Computed values

monoclinic Cs3RbPd2Te4 [C2, monoclinic], at 2 GPa by TASK → calculated smallest direct gap 1.460 eV